We ran rev-vdW-DF2 with spin-orbit coupling on double-layer WSi2N4 with no interlayer rotation and AbBcBbA BcCaCcB stacking order (biaxially strained by +4%, stacking written from the bottom layer up, anion sites capitalized) (remark: not checked against measurements) and found that its average electrostatic potential at the top-layer atoms relative to the bottom-layer atoms is 213.1 mV. When parallel bilayer GaS with AbbA BccB stacking (layers pressed together at 8 GPa, registry given from bottom to top, anions as capital letters) is calculated with rev-vdW-DF2 with spin-orbit coupling (remark: not checked against measurements), the average electrostatic potential at the top-layer atoms relative to the bottom-layer atoms is -42.9 mV.